{"formula": "orthorhombic Hf0.5Zr0.5O2 sandwiched between two TiN(111) electrodes", "case": "interstitial N (1.4 Å outside the electrode's outer plane that the polarization points towards; nearest its centre are N at 0.0 Å, Ti at 2.1 Å and Ti at 2.2 Å) in a stack", "xc": "PBEsol on r2SCAN geometries", "remark": "atoms' shifts narrowly missed their lab check; one small model of the interface; the stack's own moments are left out", "defect-induced initial-state ΔEB(N 1s) for one atom at a distance of 3.0 Å from the defect center [eV]": 0.01, "defect-induced ΔEB(N 1s) (initial state, averaged over 2 atoms 3.1 Å from the defect center) [eV]": 0.03, "defect-induced O 1s core-level binding energy shift (initial-state approximation, single atom at 3.1 Å from the defect centre, lower-valued of 2 groups there) [eV]": -0.07, "defect-induced ΔEB(O 1s) (initial state, one atom 3.1 Å from the defect center, higher of 2 distinct values there) [eV]": 0.01, "defect-induced ΔEB(O 1s) (initial state, averaged over 2 atoms 3.3 Å from the defect center, lower of 2 distinct values there) [eV]": -0.07, "defect-induced ΔEB(O 1s) (initial state, one atom 3.3 Å from the defect center, higher of 2 distinct values there) [eV]": 0.06}